Calculated properties

At the r2SCAN+rVV10 level, the band of the Hf-O stretch of OH bonded to Hf (mixed with the motion of the slab's own bonds; one mode per cell) at the reacting site before the step O-H* + Ru(EtCp)(dmpd) → O-Ru(EtCp)* + Hdmpd (dmpd = 2,4-dimethylpentadienyl) on hydroxylated (-111) face of monoclinic-phase HfO2 with singly coordinated OH at 2.3 nm⁻² and bridging OH at 2.3 nm⁻² (1.3 nm² per periodic cell) shows a mean bond distance of the stretching bonds of 2.037 Å and a Cartesian harmonic force constant k coupling the two atoms along their bond of 12.6 eV/Å². According to optB88-vdW//rev-vdW-DF2, CHCCHCHCHC* → CCHCHCHCC* + H* on Al/Ru-terminated RuAl(110) (remark: not checked against measurements) has a reaction energy at infinite separation of the adsorbed species of 0.23 eV. At the r2SCAN on HSE06 geometries level, the complex formed by a nitrogen-for-oxygen substitution and a scandium-for-hafnium substitution in ordered Hf0.5Zr0.5O2 (space group Pc, no. 7) (polar orthorhombic phase, Hf and Zr in alternate (001) planes, charge +1, spin 1/2, on the O site with 2 Hf and 1 Zr at a mean 2.11 Å, about C1 symmetry, nucleus: Zr with 6 O at 2.04 to 2.24 Å and 1 N at 2.21 Å, 2.21 Å from the atom with the most spin) shows a CQ(⁹¹Zr) of 24.9 MHz and a site spin magnetisation (Voronoi-cell integration) of -0.011 electrons. At the r2SCAN+rVV10 level, an In adatom on Rh(100) (remark: this method missed its lab check on metal adatoms; the program warned about an electronic state) shows a ΔE_ads from the free atom (negative = exothermic) of -4.296 eV. According to harmonic transition-state theory on r2SCAN+rVV10//rev-vdW-DF2, Ru(CH2CHCHCH2)(CO)3* → Ru(CH2CHCHCH2)(CO)2* + CO* on NH-precovered Ru(0001) (7.5 NH/nm²) (slab cell with a surface area of 1.59 nm²) (remark: the same calculation in rev-vdW-DF2 missed its lab check on clean surfaces' barriers; the layer has a lower arrangement that the search missed; may be too fast, as any rise to the separated fragments isn't counted) has a log₁₀ of the reaction probability per gas-surface collision at 300 °C, without blocking by the layer of 0.0. According to HSE06, the complex formed by aluminum at a substitutional site and zinc at a substitutional site in Si-I (overall spin moment 1 μB when the defect charge is 0, 0 μB when it is -1) (remark: such energies were too low in their lab check) has a vertical emission energy for recombination of a conduction band electron with the defect in charge state 0 of 0.87 eV, a vertical excitation energy from the defect level to the CBM, initial charge state -1 of 0.98 eV, a vertical emission energy for radiative capture of a hole by the defect in charge state -1 of 0.16 eV and an E_opt (vertical), hole photoionization to the valence band from charge 0 of 0.27 eV. According to optB88-vdW//rev-vdW-DF2, the reaction NiCl2* → NiCl* + Cl* on Si-terminated NiSi2(111) precovered with 7.8 H per nm² (1.15 nm² cell) (remark: the same calculation in rev-vdW-DF2 missed its lab check on clean surfaces' barriers; the layer rearranges into a higher form than its reference, and a lower one may exist) has a transition-state energy relative to the gas-phase reactant of -1.92 eV and a transition-state energy relative to that on the clean surface, both referenced to the gas phase of 1.17 eV. At the r2SCAN+rVV10 level, CF4 on clean Cu(100) (molecularly adsorbed at 0.99 per nm²) shows a surface distortion energy of 0.00 eV, an energy cost of distorting the adsorbate from its free geometry to its adsorbed geometry of 0.00 eV, an E_int between the deformed adsorbate and surface of -0.21 eV, a nonlocal dispersion contribution to the adsorption energy of -0.16 eV, a ΔZPE_ads of 0.00 eV and a highest harmonic ν̃ of the adsorbate of 1243 cm^-1. At the ωB97M-V/SMD//B3LYP-D4 level, water-induced Ge–O bond scission in aqueous Ge(OH)3-OGe(OH)3 (a molecular model of GeO2) (no additional explicit H2O molecules, 1 mol/L etchant, direct route without an adduct) (remark: this method missed its lab check) shows a Gibbs free energy of association of the separated reactants into the reactant complex at 25 °C of 6.8 kJ mol⁻¹, a free energy of the activated complex relative to the isolated reactants, new Ge-O bond forming as an old Ge-O bond breaks with H transfer, 25 °C of 104.6 kJ mol⁻¹ and a Gibbs free energy of the product complex relative to the separated reactants at 25 °C of 14.9 kJ mol⁻¹. At the r2SCAN on r2SCAN+rVV10 geometries level, reacted Hf(OMe)4 (turned into C4H13HfO4 (with H from the slab, on O)) on amorphous SiO2 bearing 2.1 trimethylsiloxy (OSiMe3) groups and 2.1 OH per nm² (areal coverage of 0.69 per square nanometer) (remark: one small patch, and a learned potential made the glass; the surface is metastable, as it has a lower form; other products may be lower) shows an adsorption-induced vacuum level shift ΔE_vac (relative to the surface without adsorbate) of -0.04 eV. According to optB88-vdW//rev-vdW-DF2, the reaction Ir(cod)(Cp)* → Ir(cyclo[CCHCHCHCH])(cod)* + H* on Ir(211) precovered with 5.5 H per nm² (1.82 nm² cell, cod: 1,5-cyclooctadiene) (remark: the same calculation in rev-vdW-DF2 missed its lab check on clean surfaces' barriers; the barrier may be far too high, as the path may not begin at the reactant's lowest pose) has a transition-state energy relative to the gas-phase reactant of -1.65 eV. At the PBEsol (partly with r2SCAN force constants) + T-matrix and Boltzmann transport level, a nickel-for-indium substitution in c-In2O3 (indium site with S6 site symmetry, charge -1, 2 unpaired electrons, no scattering by free carriers, 1e20 defects per cm³) (remark: the same calculation in r2SCAN missed its lab check on dopants that give free carriers; leaves out scattering by the defect's spin or reorientation) shows a lattice thermal conductivity at 300 K with defect scattering from the mass difference only of 12.5 W/mK. At the r²SCAN level, Ga on Al's site in PtAl2 (space group Fm-3m) (remark: not checked against measurements) shows a dissolution energy of Ga with elemental bulk Ga and Al as reference states of 0.47 eV. At the LAK on r2SCAN geometries level, an O atom (neighbours Ga at 1.82 Å (which has 4 O), Ga at 1.89 Å (4 O), Ga at 2.23 Å (5 O); 3.09 Å from the defect) at an O vacancy holding one H (charge -1; as H on metal; the missing O was bonded to 1 In and 2 Zn; nearest metals Zn at 1.7 Å, Zn at 1.9 Å, In at 2.3 Å, Ga at 3.3 Å and Ga at 3.7 Å) in non-crystalline In–Ga–Zn oxide with [In]:[Ga]:[Zn] = 1:2:1 (remark: such values missed their lab check; a learned potential made the glass; metals trap two of the electrons, and in HSE06 such forms are almost never as stable as charge +1) shows a ¹⁷O C_Q of 3.98 MHz and a η (EFG) of 0.72. According to ωB97M-V//ωB97X-D3(BJ), the gas-phase dissociative ionization e⁻ + Ti(NMe2)4 → Ti(NMe2)3 + NMe2⁺ (rearranged) + 2 e⁻ (remark: not checked against measurements) has a minimum energy thermochemically required for the reaction at 0 K of 9.01 eV. At the r²SCAN level, an O vacancy near the interface of SiO2 on the polar faces of GaN (1.1 Å into the amorphous SiO2 from interface 2, the N face, (000-1), of GaN against SiO2, total charge 0, reaction: Si-Si + H2O → Si-OH + H-Si) (remark: one path at one site in one model; an end point may not be fully relaxed; the path dips below its end; not checked against measurements) shows a reverse barrier of 1.57 eV and a total-energy change from initial to final state of 0.43 eV. At the TASK on r2SCAN geometries level, S_P-doped InAlP2 (P-4m2) at 3.12% site fraction, 6.8×10²⁰ S/cm³ (ordered alloy phase, periodic dopants in the neutral charge state, undoped r2SCAN lattice vectors, spin-orbit effects omitted) (remark: not checked against measurements; the band is ill-defined at some k-points) shows a doped-to-undoped band velocity ratio at the Fermi surface, corrected for supercell band folding of 1.03, an unfolded spectral weight at the Fermi level of 89 %, a relative S weight in the band's Fermi-surface states of 3.7 % and a projected weight of the undoped band on the atom to be replaced, at the Fermi surface of 1.3 %. At the r²SCAN level, the complex formed by a tellurium-for-arsenic substitution and the hydrogen interstitial in zinc-blende AlAs (space group F-43m, no. 216) (charge 0, C3v symmetry, local vibrational mode: the 2nd highest of 2, a bend or wag of H across its bond to Al, 2-fold degenerate) shows a harmonic frequency shift on replacing the defect's hydrogen with deuterium of -204.8 cm^-1 and a ν(H)/ν(D) (harmonic, H → D at the defect) of 1.384. According to optB86b-vdW on r2SCAN geometries, vacancy-assisted yttrium migration in Ta (space group Im-3m, no. 229) (occupying the Ta lattice site, associated with a missing Ta atom) (remark: not checked against measurements; may not be converged with the cell's size) has an Eb(solute–vacancy), with Eb > 0 for attraction of 1.07 eV. According to r²SCAN, a Ga atom (with a share of the trapped electrons; neighbours O at 1.92, 1.92 and 1.97 Å; nearest metal Ga at 2.50 Å; 1.87 Å from the defect) at an O vacancy (charge 0; the missing O was bonded to 4 Ga; nearest metals Ga at 1.9 Å, Ga at 1.9 Å, Ga at 2.4 Å, Ga at 2.8 Å and Ga at 3.1 Å) in amorphous In-Ga oxide (In:Ga = 1:5) (remark: a learned potential made the glass; includes a lasting rearrangement of the glass) has an additional s electron count in the atom's sphere compared with its defect-free value of 0.18. At the HSE06 level, V_O with added H near the a-ZrO2/a-Al2O3 interface (0.6 Å deep in a-ZrO2, measured from interface 1) (remark: one site in one model; a lower structure may be missing; the passivant doesn't stay bonded at the defect; a nearby site is lower; a lower state of another sort isn't counted; includes a wider rearrangement of the stack; its depth differs with its charge; not checked against measurements) shows a H dissociation energy to interstitial H 5.8 Å into a-ZrO2, EF at the VBM of a-ZrO2 of -0.75 eV and an Eb (positive if bound) vs. interstitial H 5.8 Å into amorphous ZrO2, EF at mid-gap of amorphous ZrO2 of -0.75 eV. According to ωB97M-V/SMD//B3LYP-D4, aqueous-phase scission of the aluminum–oxygen bond in Al(OH)2(H2O)-OAl(OH)2(H2O) (a molecular model for Al2O3) by HCl (explicit solvation by 3 extra waters, 1 molar etchant in preassociated form, bond from metal to entering group formed first) (remark: this method missed its lab check; the vibrations don't confirm a saddle; includes the metal's uptake of water; the metal may hold too few waters; forms with a further bridge, which can be much lower, were left out) has a ΔE_elec of the Al–O bond-breaking transition state TS2 vs. separated reactants of -79.8 kJ mol⁻¹. At the RPBE//rev-vdW-DF2 level, PH2(ads) → PH(ads) + H(ads) on the Pt(111) surface shows an activation energy from the adsorbed reactant of 0.27 eV. According to DLPNO-CCSD(T)/CBS//B3LYP-D4 plus ωB97M-V/SMD solvation, the aqueous cleavage of the Si-Si bond of SiF3-SiH2PH2 (a cluster model of phosphorus-doped silicon) by HF2⁻ (3 further explicit waters, etchant at 1 mol/L, associative path) (remark: this method missed its lab check; no saddle was found, so a constrained structure stands in for it) has a free energy of the Si–F bond-forming transition state TS1 relative to the isolated reactants at 25 °C of 30.3 kJ mol⁻¹. At the PBEsol ΔSCF on r2SCAN+rVV10 geometries level, an Al atom (in CH3Al; bonded to C, and to N of the surface) of the adsorbed product of the step AlMe2* → AlMe* + Me* (earlier: AlMe3 monomer dissociates at its bond to Me) on bare, unpassivated (100) TiN (areal coverage of 0.86 per square nanometer) (remark: its lab check passed, but had no case like this; the program warned about the relaxation's electronic state; its calibration, in a metal, may not carry over; the product may have lower forms) shows an Al 2p3/2 binding energy (referenced to the Fermi level, calibrated to one measured line) of 72.43 eV. According to r2SCAN ΔSCF on r2SCAN+rVV10 geometries, a surface Cu atom (bonded to H and O; 1.1 Å below the adsorbate-free surface's top heavy atom; one of 3 alike) beside reacted trisilylamine (split into H8NSi3 (on Cu and O) and H (on Cu)) on bare, unpassivated (111) Cu2O (areal coverage of 0.81 per square nanometer) (remark: its lab check passed, but had no case like this; another termination may be more stable; the surface is metastable, as it has a lower form; its calibration, in a metal, may not carry over; other products may be lower; less sure for a transition metal in a compound) has an EB(Cu 2p3/2) (adsorbate-free surface E_vac = 0, calibrated to one experimental line) of 938.02 eV. At the DD-PBE0 level, oxygen vacancy (V_O) in amorphous indium gallium tin oxide with In:Ga:Sn = 1:1:1 (remark: a learned potential made the glass; leaves out levels buried in the valence band; some of its traps are shallow in r2SCAN, and may ionise in a larger cell) shows a σ_sites of the occupied KS defect level, charge 0 of 0.39 eV. According to PBE0-D3(BJ)/SMD//B3LYP-D4, the NH3-aided aqueous reaction of water with the SiO2 model cluster Si(OSiH3)3-OH that breaks the Si–O bond (microsolvated by 3 extra waters, 1 mol/L etchant, associative route) (remark: this method missed its lab check) has a Gibbs free energy of the product complex relative to the separated reactants at 25 °C of 6.4 kJ mol⁻¹. At the PBEsol on HSE06 geometries level, the complex formed by a silicon-for-aluminum substitution and an oxygen monovacancy in theta-Al2O3 (charge 0, spin 1/2, on the Al site with 4 O at a mean 1.77 Å and the O site with 3 Al at a mean 1.79 Å, about C1 symmetry, nucleus: Al with 3 O at 1.81 to 1.87 Å and 1 Si at 2.45 Å, 2.99 Å from the atom with the most spin) (remark: the isotropic part lacks core polarization) shows a ²⁷Al isotropic hyperfine coupling constant of 46.7 MHz and a ²⁷Al dipolar hyperfine coupling b (A∥ = a_iso + 2b) of 17.1 MHz. According to HSE06, a single F atom adsorbed on the Se side of free-standing 2H Janus WSSe monolayer (remark: such sites, shapes and spins missed their lab check) has a F height above the top atomic layer in charge state 0 of 1.77 Å, a q_Bader(F), charge state 0 of -0.60 e, a net spin magnetic moment (q = -1) of 0.0 Bohr magnetons, a distance from F to the nearest Se atom, charge state q = -1 of 2.53 Å, a F height above the top atomic layer in charge state -1 of 1.75 Å and a q_Bader(F), charge state -1 of -0.80 e. According to ωB97M-V/C-PCM//B3LYP-D4, Si-H bond scission in Si(SiH3)2(OH)-H by F⁻ and NH4⁺ in aqueous solution (model of silicon) (reactants plus 3 explicit H2O, preformed etchant complex conc. 1 M, associative mechanism) (remark: this method missed its lab check; the change with temperature is unreliable) has a log10(k_Eyring/s⁻¹) per bond at 80 °C with 1 mol/L pre-associated etchant of 1.5. According to r2SCAN+rVV10, the fluorine interstitial in rock-salt PbS has a QTAIM charge of the F atom with the defect in the -1 charge state of -0.81 e.